Simulation summary

Within transition-state theory on r²SCAN+rVV10 (no better than guessing on published processes), the initial uptake of MoO2Cl2 after the inhibitor butanal (100 Pa; a layer with a one-molecule gap in each cell wherever it stays) on clean Mo(110) compared with amorphous HfO₂ with an OH density of 6.7 nm⁻² (precursor at 10 Pa) (remark: this method missed its lab check on sticking probabilities; first steps on ideal surfaces, not a film's selectivity; one patch of a glass that a learned potential made; this approach missed its lab check on selectivity; uptake on HfO2 is rough; uptake on Mo(110) is rough) is found to have a log10[uptake rate on Mo(110) / uptake rate on HfO₂] at 250 °C of 0.0, a log10[uptake rate on Mo(110) / uptake rate on HfO₂] at 400 °C of 0.0 and a log10[uptake rate on Mo(110) / uptake rate on HfO₂] at 550 °C of 0.0.